First-principles data

orthorhombic BPH4(011) surface (space group Pmn2_1, #31) by r²SCAN+rVV10 → surface energy per unit area 0.1 J m-2
rhombohedral Po2Te3(01-18) surface (space group R-3m, #166) by DFT (PBEsol) → surface energy per unit area 0.2 J m-2
monoclinic YAl3O6(010) surface (space group C2/m, #12) by DFT (r2SCAN) → surface energy per unit area 1.5 J m-2
Pb2SnGeTe4 (space group P1), (102) surface by DFT (r2SCAN) → surface energy per unit area 0.2 J m-2
cubic Sm4MgRh(311) surface (space group F-43m, #216) by DFT (r2SCAN) → surface energy per unit area 1.1 J m-2
monoclinic GeSb3O6(011) surface (space group P2_1, #4) by r²SCAN+rVV10 → surface energy per unit area 0.4 J m-2
trigonal PaU3MoRe(01-12) surface (space group P3m1, #156) by r²SCAN+rVV10 → surface energy per unit area 2.5 J m-2
rhombohedral ordered Sn0.5Ge0.5(01-12) surface (space group R-3m, #166) by DFT (r2SCAN) → surface energy per unit area 0.9 J m-2
monoclinic CsHgGaTe3(110) surface (space group C2/c, #15) by DFT (r2SCAN) → surface energy per unit area 0.2 J m-2
rhombohedral ZnGaSbTe(11-20) surface (space group R3m, #160) by r²SCAN+rVV10 → surface energy per unit area 0.6 J m-2
YZr2B6 (space group P6/mmm), (0001) surface by DFT (r2SCAN) → surface energy per unit area 2.9 J m-2
cubic SbTe(221) surface (space group Fm-3m, #225) by r²SCAN+rVV10 → surface energy per unit area 0.2 J m-2
trigonal CuTe2(10-10) surface (space group P-3m1, #164) by r²SCAN+rVV10 → surface energy per unit area 0.4 J m-2
tetragonal PtBe2(110) surface (space group I4/mmm, #139) by DFT (r2SCAN) → surface energy per unit area 1.4 J m-2
Cs2TeSe2 (space group Cmc21), (111) surface by r²SCAN+rVV10 → surface energy per unit area 0.3 J m-2
montroydite (HgO), (010) surface plane by r²SCAN+D4 → surface energy per unit area 0.3 J m-2
Mo2B (space group I4/m), (101) surface by DFT (r2SCAN) → surface energy per unit area 3.2 J m-2
cubic WBe2(110) surface (space group Fd-3m, #227) by DFT (r2SCAN) → surface energy per unit area 3.7 J m-2
orthorhombic Ca3Al2Sb4(110) surface (space group Pnnm, #58) by DFT (r2SCAN) → surface energy per unit area 0.6 J m-2
orthorhombic OF2(100) surface (space group Imm2, #44) by r²SCAN+rVV10 → surface energy per unit area 0.1 J m-2
tetragonal TiNi11Be8(113) surface (space group P4/mmm, #123), no spin by DFT (r2SCAN) → surface energy per unit area 2.7 J m-2
rhombohedral AgScTe2(0001) surface (space group R-3m, #166) by DFT (r2SCAN) (remark: perhaps lowered by a distortion) → surface energy per unit area 0.3 J m-2
orthorhombic Hf2Nb9Tc(113) surface (space group Pmm2, #25) by DFT (r2SCAN) → surface energy per unit area 2.2 J m-2
tetragonal TaZn2Ga(111) surface (space group P4/mmm, #123) by DFT (r2SCAN) → surface energy per unit area 1.6 J m-2